Calculated properties

At the DFT (PBEsol) level, Y6Bi5Te7 (space group C222) (compare: mixture) shows a PBEsol equilibrium volume of 28.64 Å3/atom and an E_form at the PBEsol level of -1.100 eV/atom.

At the DFT (PBEsol) level, tetragonal indium gallium nitride InGa₄N₅ (space group I-4) (compare: mixture) shows a PBEsol equilibrium volume of 12.10 Å3/atom and an E_form at the PBEsol level of -0.445 eV/atom.

At the DFT (PBEsol) level, hexagonal nickel indium germanide Ni₃InGe₂ (space group P6/mmm) (compare: mixture) shows a PBEsol equilibrium volume of 14.57 Å3/atom and an E_form at the PBEsol level of -0.332 eV/atom.

At the DFT (PBEsol) level, hexagonal Ba2 C6 F5 Sr1 (space group P-6m2) (compare: mixture) shows a PBEsol equilibrium volume of 13.00 Å3/atom and an E_form at the PBEsol level of -2.099 eV/atom.